First-principles data

crystal & case & theory & remark & binding energy of the Mo 3d5/2 photoemission line (zero at the Fermi level, calibrated using one measured line) [eV] & Mo 3d5/2 CLS relative to the substrate component [eV] & Mo 3d5/2 core-level shift excluding final-state screening, relative to the same line of the substrate [eV] & final-state component of the Mo 3d5/2 CLS (referenced to the substrate line) [eV] \\
\hline
pristine Mo(110) & surface Mo atom (bonded to 10 Mo, and to 2 Cl of the adsorbate; 0.2 Å above the adsorbate-free surface's top heavy atom) beside the adsorbed product of the step WCl4* → WCl3* + Cl* (earlier: WCl5 dissociates at its bond to Cl), coverage 0.89 × 10¹⁴ cm⁻² & r²SCAN ΔSCF on r²SCAN+rVV10 geometries & its lab check passed, but had no case like this; the product may have lower forms & 227.91 & 0.01 & 0.14 & -0.13 \\